| Compound | Space group | Method | Harmonic average of the effective mass of holes over crystal directions [m_e] |
|---|---|---|---|
| TaMnFeSn | F-43m | r2SCAN+rVV10 | 0.518 |